Simulation summary

F-decorated V_N near the interface between Si₃N₄ and the polar GaN surfaces, a-Si₃N₄/GaN(0001) Ga-face, interface 1, 1.5 Å into the a-Si₃N₄ by r2SCAN meta-GGA (remark: one site in one model; the defect moves or rebonds away from this site; not checked against measurements) -> F passivation (binding) energy vs. interstitial F at 4.7 Å depth in amorphous Si₃N₄, EF − EV = 0 in GaN, positive if bound 3.86 eV, F passivation (binding) energy vs. interstitial F at 4.7 Å depth in amorphous Si₃N₄, EF − EV = Eg/2 in GaN, positive if bound 1.94 eV, Eb,F (positive if bound) w.r.t. interstitial F 4.7 Å into amorphous Si₃N₄ at EF = EC(GaN) 0.55 eV